Computed values

When monoclinic PtSe3TaTe (Cm) is calculated with optB88-vdW, the density of electronic states g(E) within roughly 0.4 eV on either side of the Fermi level is 0.479 states/eV per atom.
We ran r2SCAN on Cu2SbTe3 (Cc) and found that its density of electronic states g(E) within roughly 0.4 eV on either side of the Fermi level is 0.478 states/eV per atom.
When Ag substituting for In (site 2 of 2) in indium antimonide-IV (Cmcm) (1 in 12) is calculated with PBEsol, the density of electronic states g(E) within roughly 0.4 eV on either side of the Fermi level is 0.392 states/eV per atom.
We ran HSE06 on Zn substituting for Ga (site 1 of 3) in orthorhombic Ga3La4Sn (Pmm2) (1 in 12) and found that its density of electronic states g(E) within roughly 0.4 eV on either side of the Fermi level is 0.743 states/eV per atom.
When a neutral S antisite on the Se site in rhombohedral Bi4S2Se (R-3m) (28-atom cell) is calculated with r2SCAN+D4, the density of electronic states g(E) within roughly 0.4 eV on either side of the Fermi level is 0.176 states/eV per atom.
We ran SCAN on ScZr3O (Pm-3m) and found that its density of electronic states g(E) within roughly 0.4 eV on either side of the Fermi level is 0.924 states/eV per atom.
We ran PBEsol on monoclinic Cu4Si4Yb3 (C2/m) (remark: doubtful: two programs disagree under PBEsol) and found that its density of electronic states g(E) within roughly 0.4 eV on either side of the Fermi level is 3.356 states/eV per atom.
We ran HSE06 on Sb substituting for Ti in ZrTi2N4 (Cmcm) (1 in 12) and found that its density of electronic states g(E) within roughly 0.4 eV on either side of the Fermi level is 0.050 states/eV per atom.
When tetragonal Al12Ga3Zn (P4/mmm) is calculated with LDA (remark: doubtful), the density of electronic states g(E) within roughly 0.4 eV on either side of the Fermi level is 0.419 states/eV per atom.
When a neutral Ga-on-Ru antisite in SrRuIrGa2 (I-4m2) (25-atom cell) is calculated with HSE06, the density of electronic states g(E) within roughly 0.4 eV on either side of the Fermi level is 0.314 states/eV per atom.
When Co substituting for Ru in tetragonal Ca2Ge2NiRu (P-4m2) (1 in 4) is calculated with PBEsol, the density of electronic states g(E) within roughly 0.4 eV on either side of the Fermi level is 0.659 states/eV per atom, the degree of spin polarisation around E_F is 1.56 %, the total magnetic moment per cell is 1.049 μ_B and the largest local magnetic moment (spin contribution) is 0.750 μ_B.
We ran r2SCAN+rVV10 on a neutral Ni antisite on the Pt site in tetragonal Fe3Ni3PdPt (P4mm) (32-atom cell) and found that its density of electronic states g(E) within roughly 0.4 eV on either side of the Fermi level is 0.739 states/eV per atom, its degree of spin polarisation around E_F is -62.94 %, its total magnetic moment per cell is 48.26 μ_B and its largest local magnetic moment (spin contribution) is 3.263 μ_B.
When orthorhombic CoGe4Mo (Pmc21) is calculated with r2SCAN, the density of electronic states g(E) within roughly 0.4 eV on either side of the Fermi level is 0.381 states/eV per atom.
When a neutral missing As atom (site 1 of 2) in trigonal AsGa3N2 (P3m1) (36-atom cell) is calculated with LDA, the density of electronic states g(E) within roughly 0.4 eV on either side of the Fermi level is 0.072 states/eV per atom.
We ran r2SCAN+SOC on a neutral Mg-on-Hf antisite in MgHf2Pd9 (P4/mmm) (24-atom cell) and found that its density of electronic states g(E) within roughly 0.4 eV on either side of the Fermi level is 0.647 states/eV per atom.
We ran rev-vdW-DF2 on trigonal AgCo2Cu3 (P3m1) and found that its density of electronic states g(E) within roughly 0.4 eV on either side of the Fermi level is 0.585 states/eV per atom, its degree of spin polarisation around E_F is -43.68 % and its largest local magnetic moment (spin contribution) is 1.636 μ_B.
We ran PBEsol on hexagonal Al3BaCu2 (P6/mmm) and found that its density of electronic states g(E) within roughly 0.4 eV on either side of the Fermi level is 0.384 states/eV per atom.
When a neutral Au-on-Ag antisite in Au4AgCu2 (Pbam) (28-atom cell) is calculated with mBEEF, the density of electronic states g(E) within roughly 0.4 eV on either side of the Fermi level is 0.306 states/eV per atom.
When Pd substituting for Au in hexagonal AuCuZr (P-6m2) (11.1% Pd) is calculated with HSE03, the density of electronic states g(E) within roughly 0.4 eV on either side of the Fermi level is 0.581 states/eV per atom.
When Si substituting for As (site 3 of 3) in orthorhombic As4Ca2Ni3Ti (C222) (1 in 12) is calculated with PBEsol (remark: doubtful: the average over energy may be far from the value at the Fermi level itself, and can even change the other way), the density of electronic states g(E) within roughly 0.4 eV on either side of the Fermi level is 0.491 states/eV per atom.
When Ti substituting for Nb (next to 2 Al, 6 Mo and 6 Nb) in monoclinic AlMo5Nb6 (C2/m) (1 in 12) is calculated with SOGGA, the density of electronic states g(E) within roughly 0.4 eV on either side of the Fermi level is 0.671 states/eV per atom.
We ran LDA on tetragonal GaSeZr (P4/nmm) and found that its density of electronic states g(E) within roughly 0.4 eV on either side of the Fermi level is 0.512 states/eV per atom.
When orthorhombic FeRuZn6 (Cmcm) is calculated with HSE12s (remark: not the ground state), the density of electronic states g(E) within roughly 0.4 eV on either side of the Fermi level is 0.264 states/eV per atom, the degree of spin polarisation around E_F is 9.11 % and the largest local magnetic moment (spin contribution) is 3.049 μ_B.
We ran r2SCAN+rVV10+SOC on Cu substituting for Pd (site 2 of 4) in PtPd9Au2 (P4/mmm) (1 in 18) and found that its density of electronic states g(E) within roughly 0.4 eV on either side of the Fermi level is 1.291 states/eV per atom.